Simulation summary

H solute atom at the [1$\bar{1}$0]-axis Σ3 symmetric tilt CSL boundary on the (111) plane of bcc Mo, area per solute atom of 0.69 nm²
functional: RPBE
remark: the same calculation in r2SCAN missed its lab check
min E$_{seg}$ vs. interstitial solute in bulk Mo (E$_{seg}$ < 0: segregation favored): -0.88 eV

C at the coincidence interface of Mo(001) with TiN(001), most stable interstitial site, one solute atom per 0.79 nm², matched at 8:9 surface cells, rotated by 45°, TiN strained by -0.7% and -0.7%
functional: r2SCAN meta-GGA
remark: not checked against measurements; an idealized interface, with no sites tried inside the TiN
E$_{seg}$ relative to an interstitial site in bulk Mo (negative if bound): -2.23 eV

C segregant at the N-terminated Mo(110)/WC-type TaN(0001) coincidence interface, 1.05 nm² of interface per solute atom, surface cell ratio 15:14, relative rotation 0.4°, residual TaN strain 1.4% / -0.7%
functional: r2SCAN meta-GGA
remark: not checked against measurements; an idealized interface, with no sites tried inside the TaN
min E$_{seg}$ vs. interstitial solute in bulk Mo (E$_{seg}$ < 0: segregation favored): -2.09 eV